Computed values

ZrCl₄ adsorbed on hydroxylated α-quartz SiO₂(101̄0) (7.6 vicinal SiOH nm⁻²), coverage 0.76 per nm², intact
functional: r2SCAN+rVV10
net charge of the adsorbed species by Bader partitioning: 0.00 e
adsorbate-induced shift of the vacuum level: 0.53 eV

intermediate of the gas-phase silylation Hf(N(CH3)2)4 + SiHCl3 → Hf(N(CH3)2)3(SiCl3) + HN(CH3)2, singlet, whose only reacting bonds are the old Hf-N and the new H-N, off the path
functional: ωB97X-D3(BJ)
hydrogen–nitrogen distance for the bond that the reaction forms: 1.02 Å
Mayer bond index of the H-N bond that the reaction creates: 0.91

Zn/Ti co-substituted wurtzite AlN with cation-site fractions of 16.7% Zn and 16.7% Ti, (0001) film at -3% biaxial strain, one quasi-random Al32Zn8Ti8N48 cell, uniform polarization reversal through the layered hexagonal structure
functional: r2SCAN+rVV10
remark: not checked against measurements
switching barrier Eb: 565.2 meV per formula unit
energy of the polarization-reversed state with respect to the starting state, for a fixed dopant arrangement: -2.1 meV per formula unit
switched charge density along c divided by two (Ps): 143.8 μC/cm²

Si-on-C substitution near the interface of a nitrided SiO₂ layer on 4H-SiC(112̄0), 3.8 Å into the 4H-SiC from interface 2, at a site bonded to 4 Si
functional: HSE06 hybrid DFT
remark: one site in one model; shallow levels aren't counted
stable charge state at the VBM of 4H-SiC: 1 e
stable charge q for a Fermi energy at the 4H-SiC conduction-band edge: 0.00 e

the reaction Nb(CH3)3Cl2* → Nb(CH3)3Cl* + Cl* on Si-terminated NbSi2(10-12) precovered with 5.2 I per nm², 1.53 nm² cell
functional: harmonic transition-state theory on rev-vdW-DF2
remark: this method missed its lab check on clean surfaces' barriers; the surface itself rearranges; the layer rearranges into a higher form than its reference, and a lower one may exist; may be too fast, as any rise to the separated fragments isn't counted
base-10 logarithm of the forward reaction rate constant in s⁻¹ at 200 °C: -12.3
base-10 logarithm of the forward reaction rate constant in s⁻¹ at 300 °C: -8.9
base-10 logarithm of the forward reaction rate constant in s⁻¹ at 400 °C: -6.5
log10 of the reactive sticking coefficient at 300 °C, neglecting site blocking by the layer: -20.3

amorphous In-Ga-Zn oxide (In:Ga:Zn = 2:3:1), O atom (bonded to 2 In and 1 Ga; 2.88 Å from the defect) at an O vacancy holding two H (charge 0; as two H on metals; the missing O was bonded to 1 In and 2 Ga; nearest metals Ga at 2.0 Å, In at 2.1 Å, Ga at 2.5 Å, In at 3.0 Å and Ga at 3.4 Å)
functional: r2SCAN meta-GGA
remark: such values missed their lab check; a learned potential made the glass
C_Q(¹⁷O): 5.12 MHz
ηQ: 0.65

extra F atom at an interstitial site in a stack of amorphous HfO₂ between TiN(001) electrodes, 2.2 Å inside the electrode from interface 1, 8.6×10¹³ per cm²
functional: DFT (PBEsol)
remark: one site in one model; the defect moves or rebonds away from this site; only metastable here; not checked against measurements
E^f at EF of the metal electrode, vs. F₂ molecules: 1.50 eV

hydroxylated (001) surface of monoclinic HfO₂ with 7.6 bridging OH groups per nm², surface Hf atom (bonded to 6 O, and to Br of the adsorbate; 1.1 Å below the adsorbate-free surface's top heavy atom) beside reacted HBr (split into Br (on Hf) and H (on O)), coverage 0.95 per nm²
functional: r2SCAN ΔSCF on r2SCAN+rVV10 geometries
remark: its lab check passed, but had no case like this; other products may be lower; less sure for a transition metal in a compound
Hf 4f7/2 binding energy shift relative to the substrate peak: 0.32 eV
initial-state contribution to the substrate-referenced hafnium 4f7/2 binding-energy shift: 0.20 eV
final-state relaxation term in BE(Hf 4f7/2) − BE(substrate Hf 4f7/2): 0.12 eV

C_O-H complex near the a-HfO₂/a-InGa₃Zn₂O₈ interface, 1.9 Å into the amorphous InGa3Zn2O8 from interface 1
functional: HISS
remark: one site in one model; includes a wider rearrangement of the stack; not checked against measurements
E_bind of H (isolated-atom reference, positive = stable against loss of the atom), same charge +1 with and without the atom: 4.01 eV
E_bind of H (isolated-atom reference, positive = stable against loss of the atom), same charge 0 with and without the atom: 2.58 eV
E_bind of H (isolated-atom reference, positive = stable against loss of the atom), same charge -1 with and without the atom: 4.79 eV

ZrN (zirconium mononitride) (space group Fm3̄m, cubic), Rh impurity, rich limits set by the pure elements or spontaneous vacancies, ignoring other compounds
functional: RPBE on r2SCAN geometries
remark: not checked against measurements
activation energy for interstitial diffusion at equilibrium under Zr-rich conditions, referenced to the most stable site: 5.55 eV
activation energy for interstitial diffusion at equilibrium under N-rich conditions, referenced to the most stable site: 6.27 eV

anatase titania, Cr atom occupying a Ti lattice site, charge +2, spin 1, about Cs symmetry, nucleus: O with 2 Ti at 1.92 to 1.94 Å and 1 Cr at 2.06 Å, 2.06 Å from the atom with the most spin
functional: HSE06 hybrid DFT
remark: a lower, rearranged state exists; the ground state is unsure
¹⁷O principal hyperfine coupling constant (smallest in magnitude): 1.99 MHz
intermediate-magnitude principal value of the ¹⁷O hyperfine tensor: 4.58 MHz
¹⁷O A-tensor eigenvalue of largest magnitude: -6.28 MHz
core spin-polarisation contribution to A_iso(¹⁷O): 1.42 MHz

Ni₃Si (trinickel silicide) (space group Pm3̄m, cubic), interstitial S diffusion, under 1 bar of S2, as if the solution stayed dilute and no compound formed
functional: RPBE + harmonic transition-state theory on rescaled r2SCAN geometries and vibrations
remark: not checked against measurements; the small cell strains the interstitial, raising its energy; the small cell strains the saddle, raising its energy; one hop wasn't confirmed by a DFT saddle, so a barrier may be higher
common logarithm of the permeability coefficient in atoms per metre per second at 100 °C: -32.8
common logarithm of the permeability coefficient in atoms per metre per second at 400 °C: -10.4
common logarithm of the permeability coefficient in atoms per metre per second at 800 °C: 0.0

reaction Al(CH3)2Cl* → Al(CH3)Cl* + CH3* on Al/Ni-terminated NiAl(110) precovered with 3.0 (EtCp) per nm², 1.64 nm² cell
functional: rev-vdW-DF2
remark: this method missed its lab check on clean surfaces' barriers; it may split as it lands
activation barrier relative to the adsorbed reactant: 1.59 eV

reaction Cu(hfac)(cod)* → Cu(hfac)* + cod* on Al-terminated θ-CuAl2(001) precovered with 1.6 CH3CH(CH2)CH3 per nm², 1.83 nm² cell, cod: 1,5-cyclooctadiene, hfac: hexafluoroacetylacetonate
functional: r2SCAN+rVV10//rev-vdW-DF2
remark: the same calculation in rev-vdW-DF2 missed its lab check on clean surfaces' barriers; the layer has a lower arrangement that the search missed; the saddle has no imaginary mode on a rigid slab; the surface itself rearranges; the layer rearranges into a lower form than its reference; the clean surface's value is doubtful; further bonds break past the saddle
change in transition-state energy from the clean surface, with both energies relative to the gas: 0.00 eV

the reaction MoHCp(CO)3* → MoCp(CO)3* + H* on Mo(110) precovered with 9.1 CO per nm², 1.75 nm² cell
functional: harmonic transition-state theory on rev-vdW-DF2
remark: this method missed its lab check on clean surfaces' barriers; any barrier to entering the layer is left out; may be too fast, as any rise to the separated fragments isn't counted
log10 of the reactive sticking coefficient at 300 °C, neglecting site blocking by the layer: 0.0

C₂H₄ on the mixed hafnium/nitrogen-terminated HfN (100) surface
functional: rev-vdW-DF2
remark: this method missed its lab check
adsorption energy, with more negative values meaning stronger binding: -0.98 eV
E_f (vs. CH₄(g), H₂(g)): 1.37 eV

amorphous In-Ga-O with In:Ga = 1:1, O atom (bonded to 1 In and 3 Ga at 1.97 to 2.16 Å), defect-free, quenched sample 5
functional: r2SCAN with semicore states
remark: such values missed their lab check; a learned potential made the glass
C_Q(¹⁷O): 1.72 MHz

second transition state in the aqueous cleavage of the Si-C bond of Si(OH)2-CH2 in the ring Si(OH)2CH2(SiH2CH2) (a cluster model of SiC or SiCO) by F⁻, 3 further explicit waters, etchant at 1 mol/L, associative path; at this point: Si-C breaks and H transfer
functional: ωB97M-V/SMD//B3LYP-D4
Wiberg bond order (WBO) of the silicon–carbon bond to the leaving group: 0.21
IAO partial charge of the central Si: 1.81 e
IAO atomic charge on the departing C atom: -1.24 e

VSi₂ (vanadium disilicide) (space group P6₂22, hexagonal), O interstitial, under 1 bar each of H2O and H2, if no compound forms
functional: r2SCAN meta-GGA
remark: not checked against measurements
common logarithm of the equilibrium O-to-host atom ratio in solid solution at 100 °C: -35.8
common logarithm of the equilibrium O-to-host atom ratio in solid solution at 400 °C: -20.7
common logarithm of the equilibrium O-to-host atom ratio in solid solution at 800 °C: -13.6

amorphous In-Ga-Zn-O (In:Ga:Zn = 4:1:1), In atom (bonded to 6 O; 3.85 Å from the defect) at an O vacancy (charge 0; the missing O was bonded to 4 In; nearest metals In at 1.9 Å, In at 2.2 Å, In at 2.3 Å, In at 2.7 Å and In at 3.9 Å)
functional: LAK on r2SCAN geometries
remark: such values missed their lab check, which had only other elements; a learned potential made the glass
¹¹⁵In C_Q: -197 MHz

WSi₂ (tungsten disilicide) (space group I4/mmm, tetragonal), 0.2 at.% excess W
functional: PBEsol + transition-state theory with r2SCAN vibrations
remark: the same calculation in r2SCAN missed its lab check on diffusion in compounds; may not be converged with the cell's size; a lower path may exist
Ea(Si, ∥ c, 300 °C) for net transport, non-tracer: 1.91 eV
log₁₀ of the c-axis Si diffusivity for net mass transport (not the tracer diffusivity) in cm²/s at 100 °C: -28.1
log₁₀ of the c-axis Si diffusivity for net mass transport (not the tracer diffusivity) in cm²/s at 300 °C: -19.1
log₁₀ of the c-axis Si diffusivity for net mass transport (not the tracer diffusivity) in cm²/s at 400 °C: -16.6

hydroxylated, reconstructed tetragonal SrTiO₃(001) with a SrO termination, twofold Sr-bridging OH and lattice OH, after adsorbing 0.8 HF per nm², removal of one surface atom as H2O(g), 1.21 nm² cell
functional: r2SCAN+rVV10
remark: not checked against measurements; a rebuilt layer, which a real surface needn't reach; an upper bound
lowest removal energy found among the sites, with any ligands supplied by the surface: 0.97 eV

clean Ag(111) single-crystal surface, ordered monolayer of the sulfonic acid C12H26O3S (R-SO3H → RSO3* + ½ H2, R = dodecyl), 4.63 molecules per nm², 1 per cell
functional: optB88-vdW on rev-vdW-DF2 geometries
remark: not checked against measurements; noisy by about 0.05 eV
work function Φ of the uncoated substrate: 4.80 eV

C_O-F complex near the a-SiO₂/a-InGaZnO₄ interface, 1.7 Å into the amorphous InGaZnO4 from interface 1
functional: HSE06 hybrid DFT
remark: one site in one model; one charge is only metastable; the glass itself may hold the carrier; the passivant doesn't stay bonded at the defect; includes a wider rearrangement of the stack; an unsure charge correction; this method missed its lab check
Fermi level above the amorphous InGaZnO₄ VBM at which charge states +5 and +3 have equal formation energy: 2.77 eV
Fermi level above the amorphous InGaZnO₄ VBM at which charge states +3 and -1 have equal formation energy: 2.97 eV